Simulation summary

| crystal | space group | system | theory | remark | result | measured |
|---|---|---|---|---|---|---|
| Al2S3 | Cc | S-site N (N_S) (site 3 of 3), 1 of 18 replaced | r2SCAN meta-GGA | doubtful: it includes the strain energy of another functional's geometry | energy of substitution 2.48 eV | - |
| (110)-oriented BeCoNiGe surface | F-43m | t_film = 5.8 Å | DFT (PBEsol) | - | magnetic moment 0.00 μB per atom | - |
| In3GaSe3S | Cm | nanosheet, 2-layer-thick film | DFT-LDA | - | theoretical direct band gap 1.030 eV | - |
| (10-10)-oriented NiAs-type SnCu surface | - | t_film = 7.1 Å | DFT (PBEsol) | doubtful | N(E) within ~0.2 eV of E_F 0.507 states/eV per atom | - |
| (001)-oriented B31 NiSi surface | - | t_film = 11.0 Å | DFT (PBE) | - | work function 4.30 eV | NiSi (Pnma): work function 4.82 eV |
| Zn2GaAl3O8 | R-3m | neutral Zn monovacancy (V_Zn), 28 atoms per supercell | DFT (PBEsol) | - | total magnetic moment per cell 2 μB; max. atomic spin moment m_s 0.397 μB | - |
| WRuSi | P-62m | - | DFT (PBEsol) | - | N(E) within ~0.4 eV of E_F 0.867 states/eV per atom | - |
| (100)-oriented GeAs surface | I4mm | t_film = 13.1 Å | DFT (PBE) | - | avg. NN distance r_NN 2.517 Å; slab thickness between the outermost nuclei 11.08 Å; smallest interatomic separation 2.501 Å | - |